Simulation summary

SrZn3Sb3 (R-3) by PBEsol (remark: doubtful) => average DOS within approximately ±0.4 eV of the Fermi level 0.374 states/eV per atom